Simulation summary

a free-standing (010) slab of polar orthorhombic (Pca21) HfO₂ with 6 cation layers (polar along c, each face carrying 2 × 2 F in place of 2 O per 26 Å²) was studied in r2SCAN+rVV10 (remark: not checked against measurements), where its mean cation–anion bond length in cation layer 1 (numbered from the surface, average of the two faces) equals 2.094 angstrom, its mean cation–anion bond length in cation layer 2 (numbered from the surface, average of the two faces) equals 2.128 angstrom and its mean cation–anion bond length in cation layer 3 (numbered from the surface, average of the two faces) equals 2.125 angstrom. an unsupported 8-cation-layer Hf₀.₅Zr₀.₅O₂ (100) slab cleaved from the centrosymmetric orthorhombic Pbcn phase (indices in the a, b, c = 4.9, 5.7, 5.2 Å setting, Hf/Zr alternating plane by plane, adsorbate-free) was studied in r2SCAN+rVV10 (remark: not checked against measurements), where its mean cation–anion bond length in cation layer 1 (numbered from the surface, average of the two faces) equals 2.018 angstrom, its mean cation–anion bond length in cation layer 2 (numbered from the surface, average of the two faces) equals 2.090 angstrom, its mean cation–anion bond length in cation layer 3 (numbered from the surface, average of the two faces) equals 2.089 angstrom and its mean cation–anion bond length in cation layer 4 (numbered from the surface, average of the two faces) equals 2.089 angstrom. a free-standing (110) film of 8 cation layers cut from tetragonal (P42/nmc) ZrO2 (indexed on a 3.6 × 3.6 × 5.2 Å cell, with 2 H2O taken up on each face per 26 Å² cell) was studied in r2SCAN+rVV10 (remark: not checked against measurements), where its mean cation–anion bond length in cation layer 1 (numbered from the surface, average of the two faces) equals 2.200 angstrom, its mean cation–anion bond length in cation layer 2 (numbered from the surface, average of the two faces) equals 2.136 angstrom, its mean cation–anion bond length in cation layer 3 (numbered from the surface, average of the two faces) equals 2.162 angstrom and its mean cation–anion bond length in cation layer 4 (numbered from the surface, average of the two faces) equals 2.156 angstrom.